crystal  space group  theory  maximum polar-mode LO frequency ωLO [cm⁻¹]
MgIrF6  R-3  r²SCAN and HSE06  679
Ba2CuTeO6  I4/mmm, no. 139  r²SCAN and HSE06  712
Y5Mo2O12  Pmn2_1, no. 31  r²SCAN+U and HSE06  796
In7S10  R32, no. 155  r²SCAN and r²SCAN+rVV10  377
CuN2F2  C2/m, no. 12  r²SCAN+rVV10 and HSE06  528
LiMoO2  R-3m, no. 166  r²SCAN+U and HSE06  651
MgSnAsP  Cc  r²SCAN and r²SCAN+rVV10  375
Ba2MoO5  Pna2_1, no. 33  r2SCAN meta-GGA  833
SrV2O6  C2/c, no. 15  r2SCAN meta-GGA  1034
Pr2Sn2O7  Fd-3m, no. 227  r2SCAN meta-GGA  659
MnGaF5·2H2O  Imma  r²SCAN+U and HSE06  3677
KTeF5  Pbcm  r2SCAN meta-GGA  630
orthorhombic CaBi2Ta2O9  -  r2SCAN meta-GGA  900
ordered CdSe0.75S0.25  Pmn2_1, no. 31  r²SCAN and r²SCAN+rVV10  285
BaV(PO4)2  C2/m, no. 12  r²SCAN+U and HSE06  1176
Se2F  P1, no. 1  r²SCAN and r²SCAN+rVV10  491